SnPuRb₂Se₄ [P2/m]
functional: r²SCAN+rVV10
cell volume per atom: 31.2 Å³ per atom

ScCl3·6H2O [P21/c]
functional: r²SCAN+rVV10
conduction-band density-of-states effective mass: 24 m0
conduction band effective density of states N_c at 300 K: 3e+21 cm^-3
E_CB2 − E_CB1: 0.00 eV
hole effective mass m_h*: 8.3 m0
hole DOS effective mass: 16 m0
N_V (300 K): 1.6e+21 cm^-3

Ir₂Co₇Fe [P1̄]
functional: DFT-r2SCAN
size of the spin moment per iron atom with spin-orbit interaction included: 3.03 μ_B
size of the spin moment per cobalt atom with spin-orbit interaction included: 1.99 μ_B
size of the spin moment per iridium atom with spin-orbit interaction included: 0.67 μ_B
spin contribution to the total magnetic moment with SOC: 17.45 μB per formula unit

La₃Ge₂Si₂ [C2/m]
functional: DFT-r2SCAN
cell volume per atom: 25.1 Å³ per atom

W2CoRh [P4/mmm]
functional: DFT-r2SCAN
absorption cross section per unit volume of a small sphere in water from 400 to 700 nm: 9.0 μm²/μm³
absorption cross section per unit volume of a small sphere in water from 700 to 1350 nm: 3.7 μm²/μm³

Pa₃CeRb₄S₁₂ [Im3̄m]
functional: r²SCAN+rVV10
imaginary part of the interband dielectric function at 3 eV: 4.1
imaginary part of the interband dielectric function at 5 eV: 4.2

WIn₂CeO₈ [Cmmm]
functional: DFT-r2SCAN
average Bader charge of Ce: 2.41 e
average Bader charge of In: 2.03 e
average Bader charge of W: 3.17 e
average Bader charge of O: -1.20 e

Gd₄B₄O₁₁F₂ [C2/c]
functional: DFT-r2SCAN
∂E_g/∂p: 34.2 meV/GPa
computed band-gap deformation potential dE_g/d ln V: -5.25 eV
computed hydrostatic deformation potential of the lowest direct gap (dE/d ln V): -5.26 eV
log-log slope of magnetic moment versus volume: 0.01
bulk modulus B: 153 GPa